transition-state theory on r²SCAN+rVV10 predicts that one H2 molecule in La2Si2O7 in the amorphous state (at one cell's bottleneck, in a ring of 2 La, 4 Si and 6 O atoms, centred 1.79 Å from the nearest atom of the undisturbed glass, closest contact H to O 2.05 Å) (remark: not checked against measurements; a learned potential made the glass; bonds of the glass change; uncertain by an order of magnitude or more; a real film may be far more permeable) has a decadic logarithm of the gas permeability coefficient in mol·m⁻¹·s⁻¹·Pa⁻¹ for that cell at infinite dilution and 25 °C of -27.1, a decadic logarithm of the gas permeability coefficient in mol·m⁻¹·s⁻¹·Pa⁻¹ for that cell at infinite dilution and 200 °C of -21.9, a decadic logarithm of the gas permeability coefficient in mol·m⁻¹·s⁻¹·Pa⁻¹ for that cell at infinite dilution and 400 °C of -19.3 and a decadic logarithm of the gas permeability coefficient in mol·m⁻¹·s⁻¹·Pa⁻¹ for that cell at infinite dilution and 900 °C of -16.6.
transition-state theory on r²SCAN on r²SCAN+rVV10 geometries predicts that one HCl molecule in amorphous GeSe2 (remark: not checked against measurements; a learned potential made the glass; uncertain by an order of magnitude or more; a real film may be far more permeable; in some cells the gas only turns or shifts at the saddle, or the barrier is only a lower bound for its path, or a lower path may be missing, or the top is approximate, as no saddle converged, or one of the path's saddles is unconfirmed, so the barrier may be too low) has a log10 of the permeation coefficient in mol/(m·s·Pa) (low-pressure limit, 200 °C, median of 5 cells) of -23.6 and a log10 of the permeation coefficient in mol/(m·s·Pa) (low-pressure limit, 400 °C, median of 5 cells) of -21.0.